PBEsol predicts that Ba₂SrTi₃O₉ (Pmm2) (remark: doubtful: it includes the strain energy of another functional's geometry) has a formation energy of -3.23 eV per atom.